DFT results

S substituting for Al at the (101)[010] symmetric tilt grain boundary in θ-CuAl2, 1.08 solute atoms per nm² | RPBE (remark: not checked against measurements; a lower structure of the clean boundary exists) | segregation energy relative to the equivalent site in bulk CuAl2 (negative if bound), most stable site: -0.50 eV